At the DFT (PBEsol) level, Nb2KRbO6 (I4mm, #107) (remark: doubtful: the cell and its end members may not have kept one structure) shows an energy of mixing from KNbO3 and RbNbO3 in the P4mm structure of 3.838 meV/atom.